First-principles data

compound & symmetry & functional & unit-cell parameter a [Å] & c [Å] & density [g cm⁻³] & average nearest-neighbor distance [Å] & average interlayer distance d [Å] \\
\hline
SbScSe2Te & R3m & PBE+D3(BJ) & 3.984 & 28.62 & 5.728 & 2.791 & 9.540 \\